Within r2SCAN meta-GGA, Sr3B2N4 (Cmmm, no. 65) is found to have a G-modulus of 35 GPa and a Young's modulus (Y) of 90 GPa.